DFT results

When the band of the Si-O stretch of OH bonded to Si (mixed with the bend of OH bonded to Si; the higher in wavenumber of 2 such; one mode per cell) at the reacting site after the step O-H* + SiMe3Cl → O-SiMe3* + HCl on amorphous SiO₂ surface with 4.1 OH groups per nm² (1.5 nm² supercell) is calculated with rev-vdW-DF2 (remark: one small patch, and a learned potential made the glass; the product may have lower forms), the average length of the stretching bonds is 1.607 Å.
When the band of the Si-B stretch of BH2 bonded to Si (mixed with the motion of the slab's own bonds; one mode per cell) at the reacting site after the step BH3(g) → BH2* + H* (at the two atoms of one dimer (bare Si and bare Si)) on bare silicon (001) surface with a 2×1 reconstruction (2.4 nm² supercell) is calculated with r2SCAN+rVV10 (remark: the product may have lower forms), the average length of the stretching bonds is 1.945 Å, the Cartesian force constant of the bonded pair projected onto the bond axis is 13.2 eV/Å² and the weight of the assigned motion in the band is 75 %.